r2SCAN run on Ba6Re2ON6 (R-3, rhombohedral) finished: root-mean-square displacement of Ba along one axis at 298 K = 0.104 Å, root-mean-square displacement of Re along one axis at 298 K = 0.081 Å, root-mean-square displacement of O along one axis at 298 K = 0.113 Å, root-mean-square displacement of N along one axis at 298 K = 0.121 Å
r2SCAN run on ε-Co (P4_132, cubic), cobalt 2p core state, reference: CoTe2, in space group 164 finished: binding energy E_B (E_F = 0) = 778.48 eV, BE shift = 0.42 eV, core-level binding energy shift due to initial-state effects = 1.03 eV, final-state contribution to the CLS = -0.61 eV